{"formula": "BAs (boron monoarsenide)", "sg": "P6₃/mmc", "xc": "rev-vdW-DF2", "formation energy from the elements [eV/atom]": 0.42}
{"formula": "W₂AgYO₈", "sg": "C2/m", "xc": "DFT (PBEsol)", "mean nearest-neighbour (NN) distance of yttrium for a coordination number of 8 [Å]": 2.348}
{"formula": "ordered In₀.₅Ga₀.₂₅Al₀.₂₅N", "sg": "Pm", "case": "neutral Ga_Al defect, 32-atom supercell, referenced to the pure elements", "xc": "PBE+D3(BJ)", "remark": "doubtful: it includes the strain energy of another functional's geometry", "formation enthalpy [eV]": 1.63}
{"formula": "(112̄0) VGaC₂ surface", "sg": "P3m1", "case": "slab thickness = 6.7 Å", "xc": "DFT (PBEsol)", "electronic density of states near the Fermi level (within about 0.2 eV) [states/eV per atom]": 0.485}